Compound  Case  Functional  Remark  Al 2p3/2 chemical shift referenced to the substrate's own Al 2p3/2 line [eV]
clean α-Al₂O₃(0001)  surface Al atom (bonded to 3 O, and to C of the adsorbate; 0.4 Å above the adsorbate-free surface's top heavy atom; one of 2 alike) beside intact adsorbed AlMe2Cl, coverage = 0.73/nm2  HSE06 ΔSCF on r2SCAN+rVV10 geometries  its lab check passed, but had no case like this  0.29